Simulation summary

formula & space group & system & theory & remark & principal ¹⁷O hyperfine value (smallest in size) [MHz] & principal ¹⁷O hyperfine value (middle in size) [MHz] & principal ¹⁷O hyperfine value (largest in size) [MHz] & core-polarization part of the isotropic ¹⁷O hyperfine coupling [MHz] \\
\hline
o-hafnia & Pca2_1, no. 29 & indium replacing hafnium, charge -2, spin 1/2, about C1 symmetry, nucleus: O with 3 Hf at 2.08 to 2.17 Å, 2.53 Å from the atom with the most spin & HSE06 & this charge is never the stable one; the electron may be partly the host's own & -52.6 & -53.0 & -67.4 & 2.81 \\